Calculations on a low-density a-InGaZnO$_{4}$ model with ρ = 5.53 g·cm⁻³ (pristine, quenched model 5) with LAK ΔSCF on r2SCAN geometries (remark: such values missed their lab check; a learned potential made the glass) yield a change in the mean O 1s − In 3d binding energy difference relative to crystalline In$_{2}$O$_{3}$ of 0.29 eV, a change in the average O 1s − Ga 2p binding energy difference relative to crystalline β-Ga$_{2}$O$_{3}$ of -0.18 eV and a change in the mean O 1s − Zn 2p binding energy difference relative to crystalline ZnO of -0.24 eV.
Calculations on amorphous In-Ga-Zn oxide (In:Ga:Zn = 1:3:2) (defect-free, quenched sample 7) with HSE06 ΔSCF on r2SCAN geometries (remark: such values missed their lab check; a learned potential made the glass) yield a change in the mean O 1s − In 3d binding energy difference relative to crystalline In$_{2}$O$_{3}$ of 0.21 eV, a change in the average O 1s − Ga 2p binding energy difference relative to crystalline β-Ga$_{2}$O$_{3}$ of -0.15 eV and a change in the mean O 1s − Zn 2p binding energy difference relative to crystalline ZnO of -0.13 eV.